Simulation summary

1. bare TiN (100) substrate, surface Ti atom (bonded to 5 N, and to C of the adsorbate; 0.1 Å below the adsorbate-free surface's top heavy atom) beside intact adsorbed CF2, areal coverage of 0.86 per square nanometer: r²SCAN ΔSCF on r²SCAN+rVV10 geometries (remark: its lab check passed, but had no case like this) core-level Ti 2p3/2 binding-energy shift (relative to the substrate's own line) 0.12 eV, initial-state part of the Ti 2p3/2 shift (relative to the substrate's own line) 0.04 eV, final-state (screening) part of the Ti 2p3/2 shift (relative to the substrate's own line) 0.08 eV
2. fluorinated anatase TiO2(101), with 5.2 terminal F and 5.2 bridging F per nm², surface Ti atom (bonded to 2 F and 4 O, and to N of the adsorbate; 1.3 Å below the adsorbate-free surface's top heavy atom) beside intact adsorbed pyridine, coverage 0.86 per nm²: r²SCAN ΔSCF on r²SCAN+rVV10 geometries (remark: its lab check passed, but had no case like this; less sure, as electrons probably drifted into a level that the hole pulls down; less sure for a transition metal in a compound) core-level Ti 2p3/2 binding-energy shift (relative to the substrate's own line) 0.53 eV, final-state (screening) part of the Ti 2p3/2 shift (relative to the substrate's own line) 0.18 eV
3. bare (001) surface of C54-TiSi2, surface Ti atom (bonded to 8 Si, and to N of the adsorbate; 0.1 Å above the adsorbate-free surface's top heavy atom; one of 2 alike) beside reacted TiCp(NMe2)3 (split into C6H18N3Ti (on Si and Ti) and C5H5 (on Ti)), areal coverage of 0.64 per square nanometer: PBEsol ΔSCF on r²SCAN+rVV10 geometries (remark: its lab check passed, but had no case like this; the thin slab distorts; the surface is metastable, as it has a lower form; other products may be lower) core-level Ti 2p3/2 binding-energy shift (relative to the substrate's own line) 0.68 eV